DFT results

Ba2GeSe4 in Ama2 | r2SCAN+rVV10 | shear modulus: 14 GPa | Young's modulus: 37 GPa
KAsSe2 in Cc | r2SCAN+rVV10 | shear modulus: 9 GPa | Young's modulus: 23 GPa